Calculated properties

Crystal, Symmetry, System, Method, Remark, Result
amorphous hydrogenated silicon carbonitride (a-SiCN:H) containing 39 at.% hydrogen (Si36N22C28H54 model), -, "reaction Si-C + H2S → Si-SH + H-C of one molecule with one Si-C bond, one typical bond, r = 1.84 Å, θ(Si–C–X) = 106°/113°/114°, nearest neighbors of attacked Si: 2 N and 2 C, of leaving C: 2 H and 2 Si", transition-state theory on r²SCAN+rVV10, not checked against measurements; the glass is a bond-switching model; may be several orders of magnitude too high; no tunnelling or back reaction, intrinsic rate constant at 25 °C with the molecule in place at the bond (log10 of the value in s⁻¹) -8.7; common logarithm of the rate per bond in s⁻¹ at sorption equilibrium with 1 bar of gas at 25 °C -30.1
"V_C near the 4H-SiC/SiO2 interface, SiO2 on both polar faces", -, "4H-SiC(0001)/SiO2, Si face, interface 1, 3.8 Å inside the SiC, site coordination 4 Si", HSE06, one site in one model; this method missed its lab check, effective correlation energy U for defect charge q = +1 0.20 eV; effective correlation energy U for defect charge q = 0 0.99 eV; effective correlation energy U for defect charge q = -1 0.04 eV
"Si0.5Ge0.5(100)-(2×1), with one H on each dimer atom", -, "band of the antisymmetric C-H stretch of CH3 bonded to Si (6 modes per cell) at the reacting site after the step Si-H* + SiMe3(NMe2) → Si-SiMe3* + HNMe2, 1.2 nm² cell", PBEsol, not checked against measurements; one random arrangement of the alloy; the product may have lower forms, infrared band strength per cell for out-of-plane polarisation 7.9 km/mol
nickel monoaluminide (NiAl), "Pm-3m, #221", "[001]-oriented step edge on the (110) face, (320) vicinal model, 10.1 Å terrace width, non-reconstructed one-layer step, energetically preferred edge termination in PBEsol halfway between the chemical potential limits, 8-coordinate Al as its lowest-coordinated atom, aluminum surplus of 0.5 atoms per edge repeat referenced to crystal and terraces", PBEsol, the same calculation in r2SCAN+rVV10 missed its lab check, ledge energy per edge period with μ at the mean of its pure-element bounds 298 meV; step line energy at the midpoint of the chemical potential range bounded by the pure elements 103.9 meV/Å; step energy per repeat unit under Ni-rich conditions (Δμ_Ni = 0 relative to elemental Ni) 637 meV; step energy per repeat unit under Al-rich conditions (Δμ_Al = 0 relative to elemental Al) -42 meV
freestanding anatase (I41/amd) TiO2 (001) slab with 8 cation layers, -, unpassivated, HSE06 on r²SCAN+rVV10 geometries, not checked against measurements; the k-mesh can miss a band edge, mean ionization potential (IP) of the top and bottom surfaces 7.50 eV; EA (average of both surfaces) 4.23 eV; calculated band-gap energy (counting any surface states) 3.3 eV
silicon (Si), -, "substitutional Bi impurity (BiSi), charge-state-specific ground-state geometry", DD-r²SCAN, -, "triply degenerate eigenvalue of the elastic dipole tensor (q = +1, EF = Ev, > 0 for dilatation of the crystal) 9.6 eV"
amorphous HfO2 with 6.7 OH per nm², -, "reaction Hf(NMe2)4 → HfC8H24N4(H)* (in which the surface's O-H bond parts, with what it took from the surface in brackets; Hf(NMe2)4 = tetrakis(dimethylamido)hafnium) at a full inhibitor layer of 1,2,4-triazole (bound by triazole + OH* → C2H2N3* + H2O; 4.2 per nm²), less one molecule per cell,, 1.19 nm² cell, gas at 10 Pa", transition-state theory on optB88-vdW//r²SCAN+rVV10, not checked against measurements; one patch of a glass that a learned potential made; with estimated vibrations, "log10 of forward reaction events per site per second at 250 °C, disregarding the reverse reaction 4.1"
Ta(CH3CH(CH2)CH3)F4 on the Al termination of Al3Ta(110), -, -, optB88-vdW//rev-vdW-DF2, the same calculation in rev-vdW-DF2 missed its lab check, "energy of formation from Ta(s), CH4(g), HF(g) and H2(g) -4.24 eV"
bare (110)-oriented molybdenum surface, -, "surface Mo atom (bonded to 10 Mo, and to F of the adsorbate; level with the adsorbate-free surface's top heavy atom; one of 6 alike) beside reacted XeF2 (split into Xe (on Mo) and 2 × F (on Mo)), adsorbed at a surface density of 0.89 × 10¹⁴ per cm²", r²SCAN+rVV10, other products may be lower, smallest bonded Mo–Mo distance 2.56 Å; largest bond length d(Mo–Mo) 3.15 Å; Mo–F bond length to the adsorbate 2.33 Å
"InGaZnO4 (amorphous, quench rate = 3 K/ps)", -, "11 O atoms (those within 4 Å of the defect) at interstitial H (charge -1; as H on metal; nearest metals Zn at 1.5 Å, Ga at 2.5 Å, Ga at 2.7 Å, In at 2.9 Å and Ga at 3.0 Å)", r²SCAN, "not checked against measurements; a learned potential made the glass; usually not the lowest form at this charge; includes a lasting rearrangement of the glass; without the cell's charged background, about 0.2 eV higher per unit of positive charge", average initial-state O 1s core-level binding energy shift relative to the same atoms in the defect-free structure 0.05 eV
gas-phase dissociative electron attachment e⁻ + ZrCpCl → ZrCl + Cp⁻, -, -, CCSD(T)//ωB97X-D3(BJ), not checked against measurements; a ground state's spin is unsure, thermochemical threshold Eth(0 K) 3.40 eV
"Ru_6/ZnO(10-10) (wurtzite, bare surface)", -, "most stable cluster geometry obtained, surface reaction not included", r²SCAN+rVV10, this method missed its lab check; rests on an intact structure that is metastable against reacting with the surface, binding energy per atom relative to isolated adatoms (positive = bound) 2.04 eV; ΔE for detaching one adatom to infinite separation on the surface 3.19 eV; dissociation energy into adsorbed 4-atom and 2-atom clusters 3.61 eV
aluminum diboride (AlB2), "P6/mmm, #191", DFT-r2SCAN optimised crystal structure, LAK, -, ballistic conductance per unit area across the (0001) plane 1.02 ×10¹⁵ S/m²; ballistic conductance per unit area across the (10-10) plane 0.744 ×10¹⁵ S/m²; ballistic conductance per unit area across the (11-20) plane 0.708 ×10¹⁵ S/m²; ballistic conductance per unit area across the (10-11) plane 0.826 ×10¹⁵ S/m²
unsupported 7-cation-layer (011) slab cleaved from ferroelectric o-Hf0.5Zr0.5O2 (Pca21), -, "c-axis polarization, alternating hafnium and zirconium planes, uncovered surfaces", one-shot HSE06 on r²SCAN+rVV10 orbitals and geometries, not checked against measurements, parent bulk phase energy with the monoclinic (P21/c) bulk set to zero 66.1 meV per cation
4H-SiC, P63mc, "C on Si's site next to Ge on Si's site, 4H polytype, charge 0, Cs symmetry", HSE06 at r²SCAN's lattice, -, average distance between the defect C atom and 4 neighboring C atoms 1.664 Å
AlH(CH3)2I* + TiI3* -> Al(CH3)2I* + TiHI3* on Al-terminated Al3Ti (110), -, -, rev-vdW-DF2, this method puts whole depositions too far uphill; a bond is so stretched that an adsorbate may be little more than its pieces; an adsorbate has partly split, "surface reaction energy ΔE, each adsorbate in its own cell -0.17 eV"
antipolar orthorhombic (Pbca) Hf0.5Zr0.5O2 with Y on 9.38% of the cation sites and P on 9.38% of the cation sites, -, "stress-free, one quasi-random Hf13Zr13Y3P3O64 cell", LDA, not checked against measurements; a more distorted form of the stress-free monoclinic phase is lower, total energy difference with respect to the monoclinic polymorph 53.6 meV per formula unit
gaseous YH(vinyl)2⁻, -, "doublet, anion of: hydridodivinylyttrium", ωB97X-D3(BJ), -, Hirshfeld charge on Y 0.10 e; charge from Hirshfeld population analysis on the lone H bound to the central Y -0.29 e; Hirshfeld charge on each vinyl ligand -0.40 e; net Hirshfeld spin population at the Y site 0.90; integrated spin density on the monoatomic H ligand of the central Y (Hirshfeld partitioning) 0.01; Hirshfeld spin population on each vinyl ligand 0.05
reaction Al(iPr-amd)* → Al* + iPr-amd* on Al/Co-terminated CoAl(110), -, "iPr-amd: N,N'-diisopropylacetamidinate", optB88-vdW//rev-vdW-DF2, this method puts whole depositions too far uphill, "surface reaction energy ΔE, each adsorbate in its own cell 1.03 eV"
amorphous SiO2 slab with 4.1 Si-bound CH3 groups per nm² of surface, -, "etch step (*O)3Si(CH3) + HF(g) → (*O)2SiF(CH3) + *OH (HF breaking the Si-O back bond), Si center with bond distances of 1.61, 1.64 and 1.66 Å to O and 1.84 Å to C before reaction, 1.66 Å bond cleaved, 1.45 nm² simulation cell", r²SCAN+rVV10, one patch of a glass that a learned potential made; one site of one small amorphous model; charges from the smooth valence density, Bader charge of the reacting O atom at the transition state -1.57 e; Bader charge of the reacting Si atom at the transition state 3.11 e; Bader charge of the reacting F atom at the transition state -0.81 e; Bader charge of the reacting H atom at the transition state 0.70 e
"Hf-site co-substituted SrHfO3 perovskite (1 Ga + 1 Ta, 8-f.u. cell)", -, "stress-free P-1 cell, most stable atomic arrangement found", r²SCAN+rVV10, not checked against measurements, mean strontium–ligand distance 2.710 Å; shortest Sr–X bond (X = any bonded atom) 2.492 Å; CN_eff(Sr) 8.9; maximum Sr displacement from the ideal position 0.17 Å; mean hafnium–ligand distance 2.070 Å; shortest Hf–X bond (X = any bonded atom) 2.053 Å
"amorphous Si2N2O with 1.7 NH2, 3.4 OH and 3.4 NH per nm²", -, "reaction N-H* + BCl3 → N-BCl2* + HCl, 1.18 nm² cell, gas at 10 Pa", transition-state theory on HSE06-D3(BJ)//r²SCAN+rVV10, not checked against measurements; its edge-sharing tetrahedra may be unusually reactive; one patch of a glass that a learned potential made; the adsorbed by-product has given its proton to another atom; the slab has a lower form; with estimated vibrations, Arrhenius-form activation energy for release of the gaseous product from the surface at 250 °C 0.52 eV; log10 of the desorption rate constant of the gaseous product in s⁻¹ at 250 °C 10.9
Ge–O bond cleavage in Ge(OH)3-OGe(OH)3 (a cluster model of GeO2) by HBr in aqueous solution, -, "with 3 extra water molecules treated explicitly, 1 mol L⁻¹ preassembled etchant, via an associative pathway", LC-ωPBE-D3(BJ)/SMD//B3LYP-D4, this method missed its lab check, "Gibbs free energy of the reactant complex relative to the separated reactants at 25 °C 0.6 kJ/mol; free energy of the Ge–Br bond-forming transition state TS1 relative to the isolated reactants at 25 °C 36.4 kJ/mol; Gibbs free energy of the first intermediate (adduct) relative to the separated reactants at 25 °C 27.1 kJ/mol; ΔG(separated reactants → adduct Int2) at 25 °C 27.2 kJ/mol; Gibbs free energy of TS3 (Ge-O bond cleavage) relative to the separated reactants at 25 °C 43.9 kJ/mol; G_rel of the product complex (25 °C, reference: infinitely separated reactants) 23.7 kJ/mol"
amorphous In-Ga-Zn-O (In:Ga:Zn = 3:1:2), -, "Zn atom (bonded to 4 O; 3.64 Å from the defect) at an O vacancy holding one H (charge +1; as H on metal; the missing O was bonded to 3 In and 1 Zn; nearest metals Zn at 1.8 Å, In at 2.1 Å, In at 2.5 Å, In at 2.6 Å and Zn at 3.6 Å)", r²SCAN, "not checked against measurements; a learned potential made the glass; without the cell's charged background, about 0.2 eV higher per unit of positive charge; with the core hole its sign may differ", initial-state Zn 1s binding energy relative to the average for zinc in the defect-free film 0.00 eV; change in the atom's initial-state Zn 1s binding energy on introducing the defect -0.05 eV